Crystal & Symmetry & Method & Remark & Result \\
\hline
Ca5MgCu2 & Immm, orthorhombic & DFT-r2SCAN & - & unscreened plasma energy of free electrons 3.21 eV; least unscreened plasma energy over polarisations 2.93 eV; lowest plasmon 9.57 eV; plasmonic quality −ε1/ε2 at 633 nm 1.6; sunlight absorbed by an opaque piece 26 %; daylight through a 10 nm film 51 % \\
MgPdPt & P6_3/mmc, hexagonal & DFT-r2SCAN & - & colour CIELAB (L*) 80; colour CIELAB (a*) -2; colour CIELAB (b*) 2; colour CIELAB (C*) 3 \\
GdAlO3 perovskite & Pnma & r²SCAN shifted to the HSE06 gap & - & refractive index at long wavelengths 1.92; electronic permittivity 3.70; refractive index at 589 nm 1.94; birefringence at long wavelengths 0.023; birefringence at 589 nm 0.024; Abbe number 65 \\
Ag4In3Sn2 & C2/m, monoclinic & DFT-r2SCAN & metallic, and in good metals electrons carry most of the heat & bulk over shear modulus 5.03; longitudinal sound speed 3.01 km/s; transverse sound speed 1.19 km/s; mean sound speed 1.35 km/s; Debye temperature 141 K; minimum lattice thermal conductivity 0.37 W/(m K) \\
Sr4In2N & I4_1/amd, tetragonal & DFT-r2SCAN & - & mean Bader charge (Sr) 1.29 e; mean Bader charge (In) -1.56 e; mean Bader charge (N) -2.04 e \\
Cs2TcI5Cl & I4mm, tetragonal & DFT-HSE06 & - & computed band gap 1.91 eV \\
SrTeO3 (strontium tellurite) & Pnma, orthorhombic & r²SCAN shifted to the HSE06 gap & - & refractive index at long wavelengths 1.89; electronic permittivity 3.58; refractive index at 589 nm 1.93; birefringence at long wavelengths 0.129; birefringence at 589 nm 0.142; Abbe number 29 \\
Pd15Sn4Bi & P4/mmm, tetragonal & DFT-r2SCAN & - & interband ε2 (0.5 eV) 34; interband ε2 (0.75 eV) 40; interband ε2 (1 eV) 46; interband ε2 (1.25 eV) 59; interband ε2 (1.5 eV) 49; interband ε2 (2 eV) 33 \\